First-principles data

Q: What does HSE06 give for interstitial Ti (Ti_i) in α-Si3N4 (P31c, No. 159) (remark: this charge state isn't settled)?
A: The nearest-neighbour Ti–N distance, charge state +3 is 2.21 Å, the nearest-neighbour Ti–N distance, charge state +2 is 2.37 Å, the nearest-neighbour Ti–N distance, charge state +1 is 2.40 Å, the nearest-neighbour Ti–N distance, charge state 0 is 2.38 Å and the nearest-neighbour Ti–N distance, charge state -3 is 2.20 Å.

Task: estimate the r²SCAN+rVV10 result for antipolar orthorhombic (Pbca) Hf0.5Zr0.5O2 doped with 3.12 cat.% Mg, charge-compensated by oxygen vacancies on 1.56% of the O sites (coherent with the (111) plane of the polar phase at +2% biaxial strain, in its own most stable orientation, one SQS supercell (Zr16Hf15MgO63)) (remark: not checked against measurements).
Answer: energy difference from the polar Pca2_1 film, E − E_film(Pca2_1) -1.2 meV per formula unit

Task: estimate the optB86b-vdW result for a WS2 monolayer on a polar single-layer CuInP2S6 substrate (2×2/1×1 stack, matching strain applied to the polar layer, its Cu-free side facing WS2 and its polarization P pointing away) (remark: not checked against measurements).
Answer: ΔEv (WS2 edge minus polar-layer edge) 0.628 eV, WS2 VBM vs. vacuum below the polar layer -5.476 eV, ΔEC (WS2 − polar layer) 1.234 eV and WS2 CBM referenced to the vacuum level on the polar-layer side -3.581 eV

Task: estimate the r2SCAN result for Ti-substituted Pca2₁ ZrO2, 6.25% of cation sites (single-domain (001) epitaxial film at +1% in-plane biaxial strain, single Zr30Ti2O64 SQS, 1 ∥ long axis, 3 ∥ polarization defined relative to the fluorite phase) (remark: not checked against measurements).
Answer: stiffness matrix element C44 79 GPa, stiffness matrix element C55 59 GPa and stiffness matrix element C66 98 GPa

Q: What does HISS give for an O vacancy near the interface of a SiO2 layer on the polar faces of GaN (interface 1 between GaN (Ga face, (0001)) and amorphous SiO2, 3.6 Å into the SiO2, 2 Si nearest neighbours) (remark: one site in one model; a nearby site is lower; a lower state of another sort isn't counted; not converged with the cell's size; the same calculation in HSE06 missed its lab check)?
A: The thermodynamic charge transition level ε(+2/0) referenced to the GaN valence band maximum is 2.97 eV.

Q: What does rev-vdW-DF2 give for the NH adlayer on the Si/Ti-terminated C54-TiSi2(131) surface (a < b < c) (A = 1.11 nm²) (remark: not checked against measurements)?
A: The ΔEf per adsorbate at 0.9 nm^-2 vs. NH3(g) and H2(g), mean is -1.26 eV, the ΔEf per adsorbate at 3.6 nm^-2 vs. NH3(g) and H2(g), mean is -1.16 eV, the ΔEf per adsorbate at 5.4 nm^-2 vs. NH3(g) and H2(g), mean is -1.07 eV, the ΔEf per adsorbate at 7.2 nm^-2 vs. NH3(g) and H2(g), mean is -0.92 eV and the ΔEf per adsorbate at 9.0 nm^-2 vs. NH3(g) and H2(g), mean is -0.75 eV.

Task: estimate the HSE06 result for polar orthorhombic (Pca21) Hf0.5Zr0.5O2 with Sc on 18.8% of the cation sites and compensating vacancies on 4.69% of the O sites (stress-free, one quasi-random Hf13Zr13Sc6O61 cell) (remark: the polar phase is strongly distorted; a more distorted form of the stress-free polar phase is lower; linear only in small fields).
Answer: tr(ε^S)/3 (static, relative) 32.7, static dielectric constant for E ∥ a (long axis), clamped cell 23.0, ε22^S (static) 27.1 and static dielectric constant along the polar c axis at fixed strain 48.1

Q: What does a collision-limit estimate on ωB97M-V//PBE0-D3(BJ) give for the gas-phase reaction [AlH2Me]2 → 2 AlH2Me (remark: not checked against measurements)?
A: The log10 of an upper bound on the high-pressure rate constant in s⁻¹ at 200 °C is 2.5, the log10 of an upper bound on the high-pressure rate constant in s⁻¹ at 300 °C is 5.1 and the log10 of an upper bound on the high-pressure rate constant in s⁻¹ at 400 °C is 7.0.

Q: What does a collision-limit estimate on CCSD(T)//PBE0-D3(BJ) give for the gas-phase reaction MoF5(OiPr) → MoF5 + OiPr (remark: not checked against measurements)?
A: The log10 of an upper bound on the high-pressure rate constant in s⁻¹ at 200 °C is -11.5, the log10 of an upper bound on the high-pressure rate constant in s⁻¹ at 300 °C is -6.0 and the log10 of an upper bound on the high-pressure rate constant in s⁻¹ at 400 °C is -2.1.

Q: What does r2SCAN give for Ga on Si's site next to interstitial F in diamond cubic Si (Fd-3m) (charge 0, C1 symmetry, atom: the defect's F, with 1 Si and 1 Ga as neighbours)?
A: The ∠Si–F–Ga is 161 deg.

Task: estimate the r²SCAN ΔSCF on HSE06 geometries result for a C atom (bonded to 3 Si at 1.86 to 1.90 Å and 1 Al at 1.99 Å; 0.8 Å into the 4H-SiC from the interface at the C face (000-1) of 4H-SiC) in a stack of Al2O3 on 4H-SiC(0001) (remark: atoms' shifts narrowly missed their lab check; one small model of the interface).
Answer: ΔBE(C 1s) vs. the 4H-SiC interior mean -0.01 eV

Task: estimate the r²SCAN+rVV10 result for polar o-HfO2 (Pca21) with 12.5% Al on the cation sublattice in adjacent-site clusters and 3.12% compensating vacancies on the O sublattice (supercell of Hf28Al4O62, σij = 0 for all components) (remark: not checked against measurements).
Answer: calculated band-gap energy (counting any defect levels) 4.38 eV

Task: estimate the PBE0-D3(BJ)//ωB97X-D3(BJ) result for the gas-phase dissociative electron attachment e⁻ + GeCl3(OiPr) → GeCl3⁻ + OiPr (remark: not checked against measurements).
Answer: 0 K thermochemical limit for the reaction -0.23 eV

Task: estimate the PBEsol on HSE06 geometries result for a substitutional Pt impurity at the Ga site (Pt_Ga) in monoclinic Ga1 In1 O4 Zn1 (P2/m, No. 10) (Ga and Zn ordered in rows, charge 0, spin 1/2, about Cs symmetry, nucleus: O with 2 Ga at 1.88 to 2.15 Å and 2 Zn at 1.99 Å, 3.61 Å from the atom with the most spin) (remark: the sign means little, as η is near 1).
Answer: ¹⁷O nuclear quadrupole coupling e²Qq/h -2.33 MHz

Task: estimate the DD-r²SCAN result for a substitutional Pt impurity at the Si site (Pt_Si) in 4H-SiC (ground-state structure at each charge state q) (remark: the spin is unsure; not checked against measurements).
Answer: lowest eigenvalue of the elastic dipole tensor in charge state 0 (positive for lattice expansion) 4.9 eV, intermediate eigenvalue of the elastic dipole tensor in charge state 0 (positive for lattice expansion) 12.6 eV and P1 in the 0 charge state (elastic dipole principal values ordered P1 ≥ P2 ≥ P3, positive for dilatation of the crystal) 12.9 eV

Q: What does transition-state theory on optB88-vdW//r²SCAN+rVV10 give for the reaction [C6H3N3]H* + RuO4 → [C6H3N3]ORuO2(OH)* at a full inhibitor layer of benzotriazole (bound by benzotriazole → C6H4N3* + ½ H2; 4.7 per nm²) on pristine Cu(111) (1.48 nm² surface unit cell, gas-phase pressure of 10 Pa) (remark: not checked against measurements; from a constrained structure, not a true saddle; with estimated vibrations)?
A: The common logarithm of the rate coefficient for the reverse process (per second) at 250 °C is -3.2 and the log10 of the fraction of impinging molecules that react at 250 °C is -4.8.

Q: What does PBE0-D3(BJ) give for gaseous [LuMe3]2?
A: The r_min(Lu–C), centre to ligand is 2.298 Å, the longest Lu-C bond length, centre to ligand is 2.473 Å, the central Lu atomic charge from intrinsic atomic orbitals is 1.29 e, the atoms-in-molecules (AIM) charge of the central Lu atom is 2.00 e and the separation of the two central atoms is 3.264 Å.

Task: estimate the RPBE on r²SCAN+rVV10 geometries result for single Na atom on free-standing pristine h-BN monolayer (remark: not checked against measurements).
Answer: through-plane migration barrier across the sheet from the landing site 9.01 eV

Q: What does ωB97M-V//ωB97X-D3(BJ) give for the gas-phase addition of H2O to MoO2I2 to form MoO(OH)2I2 (remark: not checked against measurements)?
A: The enthalpic barrier at 298 K from infinitely separated reactants along the singlet reaction path is 76.3 kJ mol⁻¹.

Q: What does HSE06 give for an O vacancy (charge +1; the missing O was bonded to 3 In and 1 Ga; nearest metals Ga at 2.1 Å, In at 2.1 Å, In at 2.3 Å, In at 2.5 Å and Ga at 3.3 Å) in indium gallium oxide (amorphous, 1 In per 1 Ga) (remark: not checked against measurements; a learned potential made the glass)?
A: The E(q) − [E(q+1) + E(q−1)]/2 (positive means charge state q is never stable) is 1.04 eV.

Q: What does ωB97X-D3(BJ) give for gaseous SiF3(OSiMe3) (name: trifluoro(trimethylsiloxy)silane)?
A: The net atomic charge on the central Si from Hirshfeld population analysis is 0.64 e, the Hirshfeld (stockholder) charge of each F atom is -0.19 e and the Hirshfeld charge on the trimethylsiloxo ligand is -0.08 e.

Q: What does LDA give for Ti-substituted Pca2₁ ZrO2, 18.8% of cation sites (stress-free, one Zr26Ti6O64 SQS, homogeneous ferroelectric reversal, oxygen shifting across the cation planes via the Pbcm phase) (remark: not checked against measurements)?
A: The ferroelectric switching energy barrier is 85.3 meV per formula unit, the total energy change on polarization reversal with the dopant configuration frozen is -1.4 meV per formula unit and the spontaneous polarization Ps (half the switched charge along c) is 67.4 μC/cm2.

Task: estimate the PBEsol (partly with r²SCAN force constants) + T-matrix and Boltzmann transport result for Mo on C's site in C (Fd-3m) (charge +1, 1 unpaired electron, no free-carrier scattering, 1e20 defects/cm³) (remark: the same calculation in r2SCAN missed its lab check on dopants that give free carriers; leaves out scattering by the defect's spin or reorientation; rough, as its electronic state depends on the k-points; sensitive to a small gap between the defect's levels).
Answer: LTC at 300 K with the defect modelled solely by its mass difference ΔM 557 W m⁻¹ K⁻¹ and κL (300 K, defect IFC perturbation only) 380 W m⁻¹ K⁻¹

Q: What does PBEsol give for wurtzite AlN with Mg on 25% of the cation sites and Ta on 12.5% of the cation sites ((0001) film at +3% biaxial strain, one quasi-random Al30Mg12Ta6N48 cell) (remark: not checked against measurements)?
A: The open-circuit LA velocity along c, vL^D is 6.94 km s⁻¹.